[HSE06] BaPbTe2 [R-3m, No. 166], in the BaCaTe2 lattice: calculated minimum direct band gap = 2.238 eV
[PET-OMAD-S (machine-learned potential)] BaMg4Ga2Al [P4/mmm]: lowest optical phonon frequency at Γ (imaginary shown as negative) = 72.82 1/cm
[PET-OMat-S (machine-learned potential)] Pt2ZnGa2 [P-3m1]: Voigt–Reuss–Hill shear modulus = 45.10 GPa, E_VRH = 121.3 GPa, c11 = 181.3 GPa, c12 = 90.90 GPa, c13 = 106.2 GPa, c33 = 210.3 GPa
[optB88-vdW] CaCl8SrZn2 [I-4, No. 82]: mean atomic volume = 24.5 Å³/atom
[TPSS] AlB4N5 [I-4m2, No. 119], (001) biaxial strain, ε = -2.25%: energy difference ΔE with respect to the unstrained lattice = 16.25 meV per atom, average of the two in-plane principal stresses (tension taken as positive) = -17.45 GPa
[HSE06] KLa2NbO6 [C2/m], +1.5% biaxial strain in the (010) plane: maximum first-shell bond length around lanthanum = 2.704 Å, lattice strain Δd/d0 of the (010) planes = -0.671 %
[MACE-MPA-0+D3(BJ) (machine-learned potential)] Br2Sr2Te [R-3m, No. 166]: mean atomic volume = 36.4 Å³/atom
[HSE06] As5PTa6 [P-62m, No. 189]: B0 = 196 GPa
[HSEsol] RhTa3 [Fm-3m, No. 225]: mean atomic volume = 16.3 Å³/atom
[r2SCAN] Au3Pt [Pmm2, No. 25]: calculated bandgap energy = 0.00 eV
[v2-sregTM] L10 MnPd [P4/mmm], +3% uniaxial strain along [001], other dimensions held: density of electronic states g(E) within roughly 0.4 eV on either side of the Fermi level = 0.419 states/eV per atom, maximum site-projected spin moment = 3.949 μ_B [observed: unstrained MnPd (CuAuI type, P4/mmm): ordered moment = 4.4 μB (for Mn, 298 K, neutron diffraction)]
[HSE06] In4Ni [Pm-3m, No. 221]: density of electronic states g(E) within roughly 0.2 eV on either side of the Fermi level = 0.420 states/eV per atom